Simulation summary

## N_O in a-InGaZnO4, O site, original bond lengths 2.02 Å (Ga) and 2.11, 2.16, 2.29 Å (In)
HISS results
remark: a learned potential made the glass; not checked against measurements, and a related check on crystals missed; one site in one model
reaction energy ΔE for V_O (charge 0) + ½N2 → filled site (charge -1) with E_F at the conduction band minimum (negative if favourable): -0.42 eV
reaction energy ΔE for V_O (charge +2) + ½N2 → filled site (charge -1) with E_F at the conduction band minimum (negative if favourable): -0.20 eV